the CuZn₂GaTe₄(010) surface [P222₁] was studied in DFT-r2SCAN, where its surface energy equals 0.4 J/m2.